With LDA, we obtain for a neutral C vacancy in WC-type tantalum carbide (periodic cell with 36 atoms) a density of states within about 0.4 eV of the Fermi level of 0.670 states/eV per atom.

Calculations on Sb substituting for Ge in Si3C2Ge in P3m1 (1 in 4) with GGA-PBEsol (remark: doubtful) yield a substitution energy of 1.55 eV.

Calculations on a (001) slab of rutile tin dioxide in P42/mnm, tetragonal (6.4 Å thin film) with GGA-PBEsol yield a surface energy of 1.85 J/m2.

With PET-OMat-S (machine-learned potential), we obtain for ordered Hg0.4Zn0.6Te0.2S0.4Se0.4 in Pm, monoclinic a volume of 26.0 Å³/atom.